Computed values

homogeneous gas reaction in which SnH2Cl2 and AlH3 swap ligands to yield SnH3Cl and AlH2Cl
functional: transition-state theory with Eckart tunneling on CCSD(T)//ωB97X-D3(BJ)
remark: not checked against measurements; part of the path wasn't followed, so the barrier may be higher; overstated, as the saddle lies below the reactants; its basis overbinds saddles with such heavy atoms, so the barrier is probably too low
log10 k at 100 °C (high-pressure limit, k in cm³ molecule⁻¹ s⁻¹): -9.4
log10 k at 200 °C (high-pressure limit, k in cm³ molecule⁻¹ s⁻¹): -9.4
log10 k at 300 °C (high-pressure limit, k in cm³ molecule⁻¹ s⁻¹): -9.5
log10 k at 400 °C (high-pressure limit, k in cm³ molecule⁻¹ s⁻¹): -9.9

gas-phase conversion of W(NH2)F5 to W(NH2)2F4 via protonolysis by NH3 with release of HF
functional: transition-state theory with Eckart tunneling on PBE0-D3(BJ)//ωB97X-D3(BJ) (ωB97X-V for some structures)
remark: the same calculation in ωB97M-V missed its lab check on rates
log10 k at 100 °C (high-pressure limit, k in cm³ molecule⁻¹ s⁻¹): -22.5
log10 k at 200 °C (high-pressure limit, k in cm³ molecule⁻¹ s⁻¹): -20.7
log10 k at 300 °C (high-pressure limit, k in cm³ molecule⁻¹ s⁻¹): -19.5
log10 k at 400 °C (high-pressure limit, k in cm³ molecule⁻¹ s⁻¹): -18.6

isolated Sn_ad on Cl:Si(100)-(2×1) (one Si–Cl bond per dimer atom)
functional: HSE06+D3(BJ)//r²SCAN+rVV10
remark: the same calculation in r2SCAN+rVV10 missed its lab check on metal adatoms; the adatom is metastable, as it's lower once it enters or rearranges the surface; D3's coefficients switch near this geometry
Eb of the adatom relative to the free atom (negative = bound): -1.468 eV

the gas-phase protolysis BBr2NH2 + NH3 → BBr(NH2)2 + HBr
functional: CCSD(T)//ωB97X-D3(BJ)
remark: the same calculation in ωB97M-V missed its lab check on activation energies; its basis overbinds saddles with such heavy atoms, so the barrier is probably too low
ΔH‡ (298 K, singlet path, vs. separated reactants): 19.1 kJ/mol